| crystal | symmetry | method | V/N [Å^3/atom] |
|---|---|---|---|
| Ba₄Al₆O₁₂(O₂) | Fmm2 | r²SCAN | 17.4 |